We ran DFT-LDA on TiVGe in P-62m and found that its net magnetic moment is 0.1 μB/atom.
When MnAlSn in No. 62 (+1.6% biaxial strain in the (001) plane, other dimensions held) is calculated with GGA-PBEsol, the calculated smallest direct gap is 0.443 eV.
We ran SCAN on MoRh2Al3 in No. 123 and found that its calculated band gap is 0.0 eV.
When Mo in Im-3m (+1% uniaxial strain along [110], other dimensions held) is calculated with r2SCAN meta-GGA, the mean distance to the nearest neighbour is 2.728 Å, the shortest distance from Mo to its first shell of neighbours is 2.728 Å and the longest distance from Mo to its first shell of neighbours is 2.746 Å.